DFT results

At the r²SCAN+rVV10 with HSE06 band edges level, a Te antisite on the Al site in monoclinic GaAlTe$_{3}$ (Cc) (remark: further charges may be stable) shows a (0/1-) charge transition level above the VBM of 0.64 eV, a (0/1-) charge transition level below the CBM of 0.76 eV, a (1-/3-) charge transition level above the VBM of 1.36 eV and a (1-/3-) charge transition level below the CBM of 0.05 eV.

According to DFT-HSE06, Sb on Si's site in zinc-blende SiGe (F-43m) (an ordered alloy) (remark: shallow levels aren't counted) has a charge state with the lowest formation energy at every E$_{F}$ in the gap of 1 e.